monoclinic Sn$_{2}$Nb$_{2}$O$_{7}$ [#12] | r2SCAN | average O 1s screening shift: 1.01 eV
Cu2CdSiS4 [Pmn21] | HSE06 with independent particles, at long wavelengths | static birefringence Δn (HSE06, IPA): 0.041 | HSE06 independent-particle refractive index in the long-wavelength limit: 2.40
orthorhombic MgCd$_{3}$S$_{4}$ [#31], temperature: 300 | Boltzmann equation in r2SCAN+rVV10 | isotropic average of the lattice thermal conductivity tensor at room temperature (Boltzmann transport, r2SCAN meta-GGA): 5.80 W m-1 K-1 | lowest principal lattice thermal conductivity at room temperature from the phonon Boltzmann equation with r2SCAN force constants: 5.50 W m-1 K-1 | max/min LTC anisotropy at room temperature (DFT-r2SCAN + BTE): 1.11 | mean fractional phonon linewidth ⟨Γ/ω⟩ at room temperature from vdW-corrected r²SCAN: 1.3 %
orthorhombic Sr$_{2}$Ga$_{2}$S$_{5}$ [#61] | Boltzmann equation in r2SCAN | fraction of the phonon thermal conductivity carried by interband tunneling at room temperature (r2SCAN BTE): 19.13 % | max/min LTC anisotropy at room temperature (DFT-r2SCAN + BTE): 1.32 | lowest principal lattice thermal conductivity at room temperature from the phonon Boltzmann equation with r2SCAN force constants: 1.28 W m-1 K-1 | mean fractional phonon linewidth at room temperature from r²SCAN Boltzmann transport calculations: 2.17 % | κ$_{l}$,avg at room temperature (r²SCAN): 1.54 W m-1 K-1
orthorhombic barium monoferrite (BaFe$_{2}$O$_{4}$) [#36], element: Fe | PBEsol+U+V | mean linear-response U: 6.26 eV | average intersite interaction V with the ligands from linear-response theory: 1.48 eV | d character of the VBM (PBEsol+U+V): 13 %
orthorhombic BaFeF$_{4}$ [#36] | HSE06 | heat of formation: -3.3 eV/atom
V4C3H [R-3m] | r2SCAN | theoretical band gap: 0.0 eV
Zr2NiSi [P21/m] | r2SCAN | net magnetic moment μ: 0.0 μB per atom